one-shot HSE06 on r2SCAN+rVV10 orbitals and geometries gives a free-standing (001) film of 6 cation layers cut from tetragonal (P42/nmc) Hf0.5Zr0.5O2 (indexed on a 3.6 × 3.6 × 5.2 Å cell, Hf and Zr in alternate planes, 2×1 cell, bare) (remark: not checked against measurements; it may have no barrier to the lower form; only metastable; the k-mesh can miss a band edge) a mean electron affinity χ of the two faces, referenced to the bulk conduction band minimum of 2.90 eV.

scalar-relativistic r2SCAN predicts that a single gas-phase pair of neutral Be and Zn atoms (lowest state found, referenced to the free atoms) (remark: not checked against measurements) has an E<sub>int</sub> at R = 1.4 Å of 5.768 eV, an E<sub>int</sub> at R = 1.5 Å of 4.015 eV, an E<sub>int</sub> at R = 1.6 Å of 2.794 eV, an E<sub>int</sub> at R = 1.8 Å of 1.395 eV, an E<sub>int</sub> at R = 2 Å of 0.489 eV and an E<sub>int</sub> at R = 2.2 Å of 0.069 eV.

HSE06 on r2SCAN+rVV10 geometries gives antipolar Pbca HfO<sub>2</sub> co-doped with 3.12% La and 3.12% Gd on the cation sublattice and charge-compensated by 1.56% vacancies on the O sublattice (σ = 0, single SQS configuration, Hf<sub>30</sub>LaGdO<sub>63</sub>) (remark: not checked against measurements; 4f levels left out) a calculated electronic band gap (counting any defect levels) of 5.24 eV.

RPBE at r2SCAN's lattice gives P on Si's site next to a vacancy of O in alpha-quartz SiO2 (space group P3221) (charge +1, C1 symmetry) an average P–O bond length over 3 bonds to the defect P of 1.576 Å.

PBEsol gives Hf<sub>0.25</sub>Zr<sub>0.75</sub>O<sub>2</sub>, polar orthorhombic Pca21 structure, O sublattice 1.56% vacant with no charge compensation (σ = 0, Zr<sub>24</sub>Hf<sub>8</sub>O<sub>63</sub> SQS (one configuration), homogeneous P reversal through Pbcm, O anions traversing the metal planes) (remark: not checked against measurements) a polarisation switching barrier of 132.8 meV per formula unit, an E<sub>reversed</sub> − E<sub>initial</sub> (dopants fixed in place) of 0.4 meV per formula unit and a spontaneous polarisation along c, taken as half the switched charge of 65.7 μC/cm².

HSE06 (partly with r2SCAN force constants) + T-matrix and Boltzmann transport predicts that a vacancy on O's site in ZnInGaO4 (space group R3m) (ordered model, (1 Zn + 3 In)-coordinated O site, neutral, 1e20 defects/cm³) (remark: the same calculation in r2SCAN missed its lab check; the real, disordered material conducts heat much less well; a lower structure may have been missed; this charge state may not be the stable one) has an average inverse relaxation time for phonon-defect scattering at 0.5 THz of 0.11 ns⁻¹, an average inverse relaxation time for phonon-defect scattering at 1 THz of 2.8 ns⁻¹, an average inverse relaxation time for phonon-defect scattering at 1.5 THz of 130 ns⁻¹, an average inverse relaxation time for phonon-defect scattering at 2 THz of 80 ns⁻¹, an average inverse relaxation time for phonon-defect scattering at 3 THz of 50 ns⁻¹ and an average inverse relaxation time for phonon-defect scattering at 4 THz of 64 ns⁻¹.

r2SCAN ΔSCF on r2SCAN+rVV10 geometries predicts that a surface Hf atom (bonded to 6 O, and to O of the adsorbate; 1.8 Å below the adsorbate-free surface's top heavy atom; one of 2 alike) beside reacted CF3COOH (split into C2F3O2 (on Hf) and H (on O)) on hydroxylated monoclinic HfO2(-111), with 2.3 terminal OH and 2.3 bridging OH per nm² (coverage 0.76 per nm²) (remark: its lab check passed, but had no case like this; its calibration, in a metal, may not carry over; other products may be lower; less sure for a transition metal in a compound) has a binding energy E<sub>b</sub> of the hafnium 4f7/2 level with respect to the vacuum level of the surface without adsorbates (calibrated to one measured line) of 21.48 eV.

LAK on r2SCAN+rVV10 geometries predicts that substitutionally doped 2H-WSe<sub>2</sub> (P63/mmc, N on Se, site fraction 6.25%, N_N = 2.0×10²¹ cm⁻³) (ordered uncharged dopants in a bulk layered crystal, r2SCAN+rVV10-optimized lattice of the undoped material, spin-orbit effects ignored) (remark: not checked against measurements; its carriers are neither clearly free nor bound; the valence band edge is ill-defined) has a calculated mean in-gap impurity-band position ⟨E<sub>IB</sub>⟩ − E<sub>VBM</sub> of 0.09 eV, a calculated E<sub>bottom</sub>(in-gap impurity band) − E<sub>V</sub> of -0.38 eV, a calculated top of the impurity band in the band gap, measured from the valence band maximum of 1.05 eV, a degree of filling of the impurity band in the forbidden gap of 50 %, a N character of the in-gap impurity band of 10 % and a combined contribution of the sites adjacent to the N dopant to the in-gap defect band of 62 %.

PBE0-D3(BJ) on r2SCAN+rVV10 geometries predicts that one Xe atom in borophosphosilicate glass with three B and two P to 14 Si (modelled as Si28B6P4O75) (at one cell's bottleneck, in a ring of 7 Si, 1 B and 8 O atoms, centred 1.62 Å from the nearest atom of the undisturbed glass, closest contact Xe to B 2.68 Å) (remark: not checked against measurements; the glass is a bond-switching model) has an energy barrier for permeation from the gas phase to the highest saddle point on the most favourable path through the glass of 3.00 eV and a diffusion activation energy E<sub>D</sub> (maximum along the most favourable pathway through the glass, measured from the most stable site) of 3.27 eV.

transition-state theory on r2SCAN-D4//PBE0-D3(BJ) gives the gas-phase reaction Ta(NEt2)5 + NH3 → Ta(NH2)(NEt2)4 + HNEt2 (remark: not checked against measurements; the barrier from the reactants' complex may be much higher) a base-10 logarithm of the per-molecule reaction rate in s⁻¹ at 200 °C and p(co-reactant) = 100 Pa of -2.2, a base-10 logarithm of the per-molecule reaction rate in s⁻¹ at 300 °C and p(co-reactant) = 100 Pa of -1.5 and a base-10 logarithm of the per-molecule reaction rate in s⁻¹ at 400 °C and p(co-reactant) = 100 Pa of -1.0.

LDA gives wurtzite Al0.67Sc0.33N with Be on 8.33% of the cation sites and O on 8.33% of the anion sites (stress-free, one quasi-random Al28Sc16Be4N44O4 cell, lowest unconstrained path found for polarization reversal in 48 formula units) (remark: not checked against measurements) a polarisation switching barrier of 41.9 meV per formula unit.

HSE06 on r2SCAN geometries gives a Zn atom (bonded to 4 O; 2.89 Å from the defect) at interstitial H (charge -1; as H on metal; nearest metals Ga at 1.6 Å, Zn at 2.6 Å, Zn at 2.9 Å, Zn at 3.0 Å and Zn at 3.0 Å) in amorphous phase of In-Ga-Zn-O with 1:1:4 cation stoichiometry (remark: such values missed their lab check; a learned potential made the glass; usually not the lowest form at this charge) a C_Q(⁶⁷Zn) of 14.9 MHz.